Calculated properties

In2SnI2Cl2 (Immm, No. 71) by r2SCAN with spin–orbit coupling -> valence spin splitting 0.00 meV, valence spin splitting coefficient α 0.00 eV Å, conduction spin splitting 0.00 meV, conduction spin splitting coefficient α 0.00 eV Å
HgS2O7 (P21/c) by r2SCAN with spin–orbit coupling -> valence spin splitting 0.00 meV, valence spin splitting coefficient α 0.00 eV Å, conduction spin splitting 0.00 meV, conduction spin splitting coefficient α 0.00 eV Å
Fr2TlSbBr6 (Fm-3m) by r2SCAN with spin–orbit coupling -> valence spin splitting 0.00 meV, valence spin splitting coefficient α 0.00 eV Å, conduction split off energy 0.83 eV, conduction spin splitting 0.00 meV, conduction spin splitting coefficient α 0.00 eV Å
CuAuAl2O4 (P-6m2, No. 187) by r2SCAN with spin–orbit coupling -> valence spin splitting 0.00 meV, conduction spin splitting 0.00 meV
Sr2PbTiO6 (P2_1/c, No. 14) by r2SCAN with spin–orbit coupling -> valence spin splitting 0.00 meV, valence spin splitting coefficient α 0.00 eV Å, conduction spin splitting 0.00 meV, conduction spin splitting coefficient α 0.00 eV Å
GaSe2 (P-1, No. 2) by r2SCAN with spin–orbit coupling -> valence spin splitting 0.00 meV, valence spin splitting coefficient α 0.00 eV Å, conduction spin splitting 0.00 meV, conduction spin splitting coefficient α 0.00 eV Å
SbH3SO4F6 (P-1) by r2SCAN with spin–orbit coupling -> valence spin splitting 0.00 meV, valence spin splitting coefficient α 0.00 eV Å, conduction spin splitting 0.00 meV, conduction spin splitting coefficient α 0.00 eV Å
C24H20N2O6 (P-1, No. 2) by r2SCAN with spin–orbit coupling -> valence spin splitting 0.00 meV, valence spin splitting coefficient α 0.00 eV Å, conduction spin splitting 0.00 meV, conduction spin splitting coefficient α 0.00 eV Å
K2HBr (Pnma, No. 62) by r2SCAN with spin–orbit coupling -> valence spin splitting 0.00 meV, valence spin splitting coefficient α 0.00 eV Å, conduction spin splitting 0.00 meV, conduction spin splitting coefficient α 0.00 eV Å
K3Al(PO4)2 (C2/m, No. 12) by r2SCAN with spin–orbit coupling -> valence spin splitting 0.00 meV, valence spin splitting coefficient α 0.00 eV Å, conduction spin splitting 0.00 meV, conduction spin splitting coefficient α 0.00 eV Å
BaGe2S5 (Fd-3m, No. 227) by r2SCAN with spin–orbit coupling -> valence spin splitting 0.00 meV, valence spin splitting coefficient α 0.00 eV Å, conduction spin splitting 0.00 meV, conduction spin splitting coefficient α 0.00 eV Å
SrGa2Se4 (I422, No. 97) by r2SCAN with spin–orbit coupling -> valence spin splitting 1 meV, conduction spin splitting 0.00 meV
Ca4O3(OH)2 (P-3m1, No. 164) by r2SCAN with spin–orbit coupling -> valence spin splitting 0.00 meV, valence spin splitting coefficient α 0.00 eV Å, conduction spin splitting 0.00 meV, conduction spin splitting coefficient α 0.00 eV Å
Mg3InGaO6 (R3m, No. 160) by r2SCAN with spin–orbit coupling -> valence spin splitting 0.00 meV, conduction spin splitting 0.00 meV
RhV3O9 (C2/c, No. 15) by r2SCAN with spin–orbit coupling -> valence spin splitting 0.00 meV, valence spin splitting coefficient α 0.00 eV Å, conduction spin splitting 0.00 meV, conduction spin splitting coefficient α 0.00 eV Å
SrCa8Sb6 (R-3) by r2SCAN with spin–orbit coupling -> valence spin splitting 0.00 meV, valence spin splitting coefficient α 0.00 eV Å, conduction spin splitting 0.00 meV, conduction spin splitting coefficient α 0.00 eV Å
C10H5FO3 (P-1, No. 2) by r2SCAN with spin–orbit coupling -> valence spin splitting 0.00 meV, valence spin splitting coefficient α 0.00 eV Å, conduction spin splitting 0.00 meV, conduction spin splitting coefficient α 0.00 eV Å
C14H11FN2O3 (Cc, No. 9) by r2SCAN with spin–orbit coupling -> valence spin splitting 0.00 meV, conduction spin splitting 0.00 meV
HfP2S8 (C2/m) by r2SCAN with spin–orbit coupling -> valence spin splitting 0.00 meV, valence spin splitting coefficient α 0.00 eV Å, conduction spin splitting 0.00 meV, conduction spin splitting coefficient α 0.00 eV Å
Tl3OI (P6_3/mmc, No. 194) by r2SCAN with spin–orbit coupling -> valence spin splitting 0.00 meV, valence spin splitting coefficient α 0.00 eV Å, conduction spin splitting 0.00 meV, conduction spin splitting coefficient α 0.00 eV Å
CdAsSe2Cl (C2/m, No. 12) by r2SCAN with spin–orbit coupling -> valence spin splitting 0.00 meV, valence spin splitting coefficient α 0.00 eV Å, conduction spin splitting 0.00 meV, conduction spin splitting coefficient α 0.00 eV Å
BiSb3Te6 (Cm, No. 8) by r2SCAN with spin–orbit coupling -> valence spin splitting 61 meV, conduction spin splitting 14 meV
Rb3MgGe2Br9 (P-3m1, No. 164) by r2SCAN with spin–orbit coupling -> valence spin splitting 0.00 meV, valence spin splitting coefficient α 0.00 eV Å, conduction spin splitting 0.00 meV, conduction spin splitting coefficient α 0.00 eV Å
TlInAl2Br8 (R-3, No. 148) by r2SCAN with spin–orbit coupling -> valence spin splitting 0.00 meV, valence spin splitting coefficient α 0.00 eV Å, conduction spin splitting 0.00 meV, conduction spin splitting coefficient α 0.00 eV Å
LaGaTeO6 (P-31c, No. 163) by r2SCAN with spin–orbit coupling -> valence spin splitting 0.00 meV, valence spin splitting coefficient α 0.00 eV Å, conduction spin splitting 0.00 meV, conduction spin splitting coefficient α 0.00 eV Å
Tl2BaS2 (R-3m, No. 166) by r2SCAN with spin–orbit coupling -> valence spin splitting 0.00 meV, valence spin splitting coefficient α 0.00 eV Å, conduction spin splitting 0.00 meV, conduction spin splitting coefficient α 0.00 eV Å
C6H5N3O (P2_1/c, No. 14) by r2SCAN with spin–orbit coupling -> valence spin splitting 0.00 meV, valence spin splitting coefficient α 0.00 eV Å, conduction spin splitting 0.00 meV, conduction spin splitting coefficient α 0.00 eV Å
Tl2Ag2ZrSe4 (C2/m, No. 12) by r2SCAN with spin–orbit coupling -> valence spin splitting 0.00 meV, valence spin splitting coefficient α 0.00 eV Å, conduction spin splitting 0.00 meV, conduction spin splitting coefficient α 0.00 eV Å
CuPN2 (I-42d, No. 122) by r2SCAN with spin–orbit coupling -> valence spin splitting 4 meV, conduction spin splitting 0.00 meV, conduction spin splitting coefficient α 0.08 eV Å
HgGa2Te2S2 (C2) by r2SCAN with spin–orbit coupling -> valence spin splitting 18 meV, valence spin splitting coefficient α 0.54 eV Å, conduction spin splitting 0.00 meV, conduction spin splitting coefficient α 0.19 eV Å
Sr2SiTe2S2 (P21/m) by r2SCAN with spin–orbit coupling -> valence spin splitting 0.00 meV, valence spin splitting coefficient α 0.00 eV Å, conduction spin splitting 0.00 meV, conduction spin splitting coefficient α 0.00 eV Å
La2WTe6O18 (P3c1, No. 158) by r2SCAN with spin–orbit coupling -> valence spin splitting 4 meV, conduction spin splitting 11 meV, conduction spin splitting coefficient α 0.25 eV Å